Simulation summary

polar orthorhombic (Pca21) Hf0.5Zr0.5O2 with Ge on 3.12% of the cation sites and Ce on 3.12% of the cation sites (stress-free, one quasi-random Hf15Zr15GeCeO64 cell, single domain, axis 1 the long one and 3 along the polarization as counted from fluorite) was studied in r2SCAN+rVV10 (remark: not checked against measurements), where its elastic stiffness constant C44 equals 88 GPa, its elastic stiffness constant C55 equals 84 GPa and its elastic stiffness constant C66 equals 122 GPa.
Within PBEsol, ZrO2:(Al,H) in the polar Pca2₁ phase, 3.12% cation-site Al and 1.56% anion-site H (fully relaxed, one Zr31AlO63H special quasirandom structure (SQS), single-domain, x_1 along the long axis and x_3 along P, with P referenced to fluorite) (remark: not checked against measurements) is found to have an elastic stiffness constant C44 of 81 GPa, an elastic stiffness constant C55 of 79 GPa and an elastic stiffness constant C66 of 116 GPa.
polar orthorhombic Hf0.5Zr0.5O2 whose cation sites are 6.25% Gd and 3.12% Ge, with 1.56% of the O sites vacant to compensate (fully relaxed, one Zr15Hf14Gd2GeO63 special quasirandom structure (SQS), single-domain, x_1 along the long axis and x_3 along P, with P referenced to fluorite) was studied in LDA (remark: not checked against measurements), where its elastic stiffness constant C44 equals 73 GPa, its elastic stiffness constant C55 equals 70 GPa and its elastic stiffness constant C66 equals 114 GPa.
Within r2SCAN+rVV10, polar o-ZrO2 with 12.5% of the cations replaced by Sc and 3.12% of the O sites left vacant as compensation (single-domain (111) epitaxial film at 0% in-plane biaxial strain, single Zr28Sc4O62 SQS, 1 ∥ long axis, 3 ∥ polarization defined relative to the fluorite phase) (remark: not checked against measurements; the polar phase is strongly distorted) is found to have an elastic stiffness constant C44 of 61 GPa, an elastic stiffness constant C55 of 56 GPa and an elastic stiffness constant C66 of 83 GPa.
Pca2₁ HfO2 with Sr on 6.25% and Nb on 12.5% of the cation sites (fully relaxed, one Hf26Nb4Sr2O64 special quasirandom structure (SQS), single-domain, x_1 along the long axis and x_3 along P, with P referenced to fluorite) was studied in PBEsol (remark: not checked against measurements), where its elastic stiffness constant C44 equals 78 GPa, its elastic stiffness constant C55 equals 73 GPa and its elastic stiffness constant C66 equals 109 GPa.
polar o-Hf0.5Zr0.5O2 with 18.8% of the cations replaced by Tb and 4.69% of the O sites left vacant as compensation (fully relaxed, one Hf13Zr13Tb6O61 special quasirandom structure (SQS), single-domain, x_1 along the long axis and x_3 along P, with P referenced to fluorite) was studied in r2SCAN+rVV10 (remark: not checked against measurements; the polar phase is strongly distorted; a more distorted form of the stress-free polar phase is lower), where its elastic stiffness constant C44 equals 54 GPa, its elastic stiffness constant C55 equals 66 GPa and its elastic stiffness constant C66 equals 79 GPa.
Within LDA, Pca2₁ Hf0.5Zr0.5O2 with Sc on 12.5% and Mo on 6.25% of the cation sites (fully relaxed, one Hf13Zr13Sc4Mo2O64 special quasirandom structure (SQS), single-domain, x_1 along the long axis and x_3 along P, with P referenced to fluorite) (remark: not checked against measurements) is found to have an elastic stiffness constant C44 of 85 GPa, an elastic stiffness constant C55 of 84 GPa and an elastic stiffness constant C66 of 121 GPa.